Computed values

| crystal | functional | remark | result |
|---|---|---|---|
| VS₂/monolayer phosphorene contact | r2SCAN+rVV10 | - | work per unit area to rigidly separate the interface 0.346 J/m²; sheet-to-surface distance 3.25 Å; contact work function 5.67 eV; shift of the vacuum level caused by the 2D overlayer -0.435 eV |
| LiTl(110)/PbS(110) stack | r2SCAN+rVV10 | - | smallest cross-interface atomic separation 2.39 Å; interface dipole -0.101 eV |
| NdSe(100)/TiSe₂(0001) stack, coincidence cell 2 | r2SCAN+rVV10 | - | separation work 1.58 J/m²; smallest cross-interface atomic separation 2.86 Å; work function of NdSe minus that of TiSe₂ -2.97 eV |
| Fm-3m TiN(100) on Fm-3m LiBr(100) | r2SCAN+rVV10 | this method failed a lab check: work of separation | separation work 0.375 J/m² |